We ran LDA on rescaled PBEsol geometries on the step running along [1-210] that results from misorientation towards (10-10) on the (10-11) surface of Ru in P63/mmc (vicinal surface: (30-32), unreconstructed, step height: one layer, terrace width: 13.4 Å, terrace termination: short d12, edge termination: lowest PBEsol energy, min. CN: 8 (Ru)) (remark: the same calculation in r2SCAN+rVV10 missed its lab check; depends on the convention for the terraces' area, here their perpendicular projection) and found that its step formation energy per period is 311 meV and its step formation energy per length is 116.1 meV/Å.